DFT results

[r²SCAN] Sn segregated at the Σ9 (114)[1-10] symmetric tilt grain boundary in bcc Mo, 1 solute atom per 0.84 nm² (remark: not checked against measurements): free surface segregation energy E_seg (bulk Mo substitutional reference, as-cleaved solute site, exothermic negative) = -2.52 eV